Calculated properties

NiIn2 (P-3m1) / DFT-PBE / mean atomic volume 20.1 Å3/atom